Calculated properties

Task: estimate the MACE-MPA-0 (machine-learned potential) result for hexagonal TiTaAlC (No. 187).
Answer: ΔH_f -0.7 eV/atom

Q: What does PBEsol give for tetragonal Zn2SSe (No. 115)?
A: The ΔH_f is -0.7 eV/atom.

Task: estimate the SCAN result for monoclinic Sc3Y2Al3N8 (No. 8) (remark: doubtful: it includes the strain energy of another functional's geometry).
Answer: ΔH_f -1.7 eV/atom

Task: estimate the MACE-MPA-0 (machine-learned potential) result for cubic Sc3BBi (No. 221).
Answer: ΔH_f -0.5 eV/atom

Q: What does MACE-MPA-0 (machine-learned potential) give for monoclinic Zr2Ni2Ge3Si (No. 6)?
A: The ΔH_f is -0.5 eV/atom.

Q: What does r2SCAN give for trigonal TiWN (No. 156)?
A: The ΔH_f is -0.9 eV/atom.

Task: estimate the PBE result for rhombohedral GaAlO3 (No. 148).
Answer: ΔH_f -2.4 eV/atom

Q: What does PBEsol give for tetragonal Cu2ZnTiS4 (No. 82)?
A: The ΔH_f is -0.8 eV/atom.

Q: What does r2SCAN give for CaSrTi2O6 (P4mm) (remark: doubtful: it includes the strain energy of another functional's geometry)?
A: The ΔH_f is -3.4 eV/atom.

Task: estimate the r2SCAN result for rhombohedral bismuth manganese trioxide (No. 146) (remark: not the ground state; doubtful: it includes the strain energy of another functional's geometry).
Answer: ΔH_f -1.6 eV/atom

Q: What does r2SCAN give for K3NaLi4S4 (P-43m) (remark: doubtful: it includes the strain energy of another functional's geometry)?
A: The ΔH_f is -1.2 eV/atom.

Q: What does PBE give for monoclinic CrPdOSe (No. 6) (remark: doubtful: it includes the strain energy of another functional's geometry)?
A: The ΔH_f is -0.6 eV/atom.

Task: estimate the WC result for rhombohedral sodium metabismuthate (No. 161) (started as R3c) (remark: doubtful: it includes the strain energy of another functional's geometry).
Answer: ΔH_f -1.1 eV/atom

Q: What does PBE give for orthorhombic TiTaMoAl9 (No. 42)?
A: The ΔH_f is -0.4 eV/atom.

Task: estimate the PBE result for GeScInTe4 (I-4m2).
Answer: ΔH_f -0.4 eV/atom

Q: What does MACE-MPA-0 (machine-learned potential) give for rhombohedral ScInO3 (No. 155) (R32 order with 12% unlike pairs)?
A: The ΔH_f is -2.7 eV/atom.

Q: What does PET-OMat-S (machine-learned potential) give for orthorhombic In3GaTe2Se2 (No. 22)?
A: The ΔH_f is -0.3 eV/atom.

Task: estimate the LDA result for In2SbAs (Pmm2).
Answer: ΔH_f -0.1 eV/atom

Task: estimate the PBEsol result for tetragonal PbTi2SiO6 (No. 123).
Answer: ΔH_f -2.1 eV/atom

Task: estimate the PBE result for orthorhombic SiGeO4 (No. 65).
Answer: ΔH_f -2.0 eV/atom

Q: What does SevenNet-l3i5 (machine-learned potential) give for rhombohedral PbTi2HfO6 (No. 155)?
A: The ΔH_f is -2.5 eV/atom.

Task: estimate the PET-MAD-S 1.6 (machine-learned potential) result for Zn2BTaAs4 (I-4).
Answer: ΔH_f 0.0 eV/atom

Task: estimate the revPBE result for LuNbO2 (R-3m) (remark: doubtful: it includes the strain energy of another functional's geometry).
Answer: ΔH_f -1.8 eV/atom

Q: What does PET-OMat-S (machine-learned potential) give for trigonal Co3Pd (No. 164)?
A: The ΔH_f is 0.1 eV/atom.